Simulation summary

Task: estimate the hybrid DFT (HSE06) result for indium-site bismuth (Bi(In)) in cubic indium monophosphide (F-43m, no. 216) (net spin 1 μB at charge +1 and 0 μB at charge 0) (remark: such energies were too low in their lab check).
Answer: vertical emission energy for radiative capture of an electron by the defect in charge state +1 0.45 eV, vertical electron photoionization energy of the defect in charge state 0 0.75 eV, vertical PL energy, valence band hole captured by the defect at q = 0 0.60 eV and vertical valence-band-to-defect transition energy, initial charge +1 0.90 eV